orthorhombic Na$_3$Sr$_2$EuBiP$_2$ (Amm2) by r²SCAN+rVV10 → J$_s$ 0.34 T
FePaF6 (Immm) by r²SCAN+U → J$_s$ 0.37 T
orthorhombic CrFe$_{14}$Ge (Cmmm) by DFT-r2SCAN → J$_s$ 2.03 T, DOS spin polarization at E$_F$ -42 %
orthorhombic Mn$_2$Ni$_3$Ir$_3$ (Pmmm) by DFT-r2SCAN → J$_s$ 0.90 T, DOS spin polarization at E$_F$ 40 %
Ru2ZnSn (Fm-3m) by DFT-r2SCAN → J$_s$ 0.085 T, DOS spin polarization at E$_F$ -39 %
In2NpCl4F2 (C2/m) by r²SCAN+rVV10 → J$_s$ 0.15 T
tetragonal CoPt (P4/nmm) by DFT-r2SCAN → J$_s$ 1.02 T, DOS spin polarization at E$_F$ -63 % [experiment: CoPt (tetragonal, P4/mmm): saturation magnetisation = 1 T]
rhombohedral K$_4$ScNp$_3$S$_8$ (R$\bar{3}$m) by r²SCAN+rVV10 → J$_s$ 0.34 T
BaFeF6 (I4/mmm) by r²SCAN+U → J$_s$ 0.27 T
Na2Am(CO3)(PO4) (P21/m) by DFT-r2SCAN → J$_s$ 0.41 T
cubic Cu$_3$TiS$_4$ (P$\bar{4}$3m) by DFT-r2SCAN → J$_s$ 0.059 T, DOS spin polarization at E$_F$ -45 %
monoclinic RbNaPaS$_3$ (P2$_1$/m) by r²SCAN+rVV10 → J$_s$ 0.072 T
rhombohedral KNa$_2$NpI$_6$ (R3) by r²SCAN+rVV10 → J$_s$ 0.11 T
monoclinic La$_{11}$Co$_4$In$_9$ (P2/m) by DFT-r2SCAN → J$_s$ 0.021 T, DOS spin polarization at E$_F$ 9 %
cubic AuCr$_2$Te$_4$ (Fd$\bar{3}$m) by r²SCAN+rVV10 → J$_s$ 0.36 T, DOS spin polarization at E$_F$ 25 %
Mn3TiSb2(PO4)6 (P1) by r²SCAN+U → J$_s$ 0.075 T
tetragonal CrFe$_2$Ni (I4/mmm) by DFT-r2SCAN → J$_s$ 0.63 T, DOS spin polarization at E$_F$ -39 %
LaYMg (C2/m) by DFT-r2SCAN → J$_s$ 0.047 T, DOS spin polarization at E$_F$ 0.0 %
tetragonal Ti$_9$ZnIn$_2$ (P4/mmm) by DFT-r2SCAN → J$_s$ 0.70 T, DOS spin polarization at E$_F$ 35 %
monoclinic Li$_4$Ni$_3$Fe$_3$Sn$_2$O$_{16}$ (Cm) by r²SCAN+U → J$_s$ 0.49 T
triclinic CsPa$_2$Br$_8$ (P$\bar{1}$) by r²SCAN+rVV10 → J$_s$ 0.080 T
monoclinic Na$_4$(O$_2$)F$_5$ (C2/m) by DFT-r2SCAN → J$_s$ 0.087 T
orthorhombic CuNiMnS$_4$ (Imma) by DFT-r2SCAN → J$_s$ 0.21 T, DOS spin polarization at E$_F$ -69 %
trigonal Ca$_3$Fe$_3$SbSi$_2$O$_{14}$ (P321) by r²SCAN+U → J$_s$ 0.20 T